Computed values

[PW91] RuSi (P63/mmc): density of states within about 0.2 eV of the Fermi level = 0.531 states/eV per atom, mean Fermi velocity = 2.284 10⁵ m/s
[revTPSS] TiN (Fm-3m), on the lattice of ZrN: density of states within about 0.2 eV of the Fermi level = 0.588 states/eV per atom, mean Fermi velocity = 5.469 10⁵ m/s
[DFT-LDA] W3V2Ta (Cmmm): density of states within about 0.2 eV of the Fermi level = 0.763 states/eV per atom
[rev-vdW-DF2] Cr2WTaP4 (Amm2): density of states within about 0.2 eV of the Fermi level = 0.446 states/eV per atom
[DFT-LDA] HfZrN2 (P-6m2), +2.4% biaxial strain in the (0001) plane: density of states within about 0.2 eV of the Fermi level = 0.253 states/eV per atom, energy relative to the unstrained cell = 25.45 meV/atom, mean in-plane stress, positive in tension = 14.55 GPa
[DFT (PBE)] PbHgAuP2 (Cm), -3.6% [001] uniaxial strain, lateral dimensions fixed: density of states within about 0.2 eV of the Fermi level = 0.371 states/eV per atom
[DFT (PBE)] InCoNi (P63/mmc): density of states within about 0.2 eV of the Fermi level = 1.272 states/eV per atom, spin polarisation near the Fermi level = -48.76 %, largest spin moment on one atom = 0.790 μB
[vdW-DF] TiWO5 (Amm2), -1.2% biaxial strain in the (010) plane: density of states within about 0.2 eV of the Fermi level = 0.081 states/eV per atom